1. FeSbTe (P2₁/c): phonons at Γ and the response to a field (r2SCAN+rVV10) static permittivity, as AMSET was given it 37.0, polar phonon's effective energy 36 meV
2. IrBiTe (P2₁3): phonons at Γ and the response to a field (r2SCAN) static permittivity, as AMSET was given it 30.8, polar phonon's effective energy 19 meV
3. SrSnS3 (Pnma): phonons at Γ and the response to a field (r2SCAN+rVV10) static permittivity, as AMSET was given it 16.5, polar phonon's effective energy 33 meV
4. BaSiP₂ (C2/c), temperature: 600, bands: hse06, carriers: holes, doping: 19: phonons at Γ and the response to a field (r2SCAN+rVV10) static permittivity, as AMSET was given it 21.7, polar phonon's effective energy 17 meV